DFT results

MACE-MPA-0 (machine-learned potential) run on HfGeO4 [P-421m], +2.4% biaxial strain in the (001) plane, other dimensions held finished: ΔE vs. the undeformed cell = 14.38 meV/atom, ⟨σ_∥⟩ (tension positive) = 8.062 GPa